| crystal | symmetry | method | energy depth of the 5d state of trivalent cerium below the conduction-band edge [eV] |
|---|---|---|---|
| yttrium aluminum bromide YAlBr6 | P-1, #2 | r²SCAN+U, at the excited state's structure | 1.35 |